Compound; System; Functional; Remark; Equilibrium trap charge state with EF at Ev of Si [e]; Charge state of lowest formation energy at the Si conduction band minimum [e]
SiO2 on Si(001); Si dangling bond (backed by three Si, a model of the Pb1 centre) with added O near the interface, 0.7 Å into the Si from interface 2; TASK; "one site in one model; shallow levels aren't counted; a lower structure may be missing; the passivant also bonds to other atoms; the defect moves or rebonds away from this site; a nearby site is lower"; 0.00; -1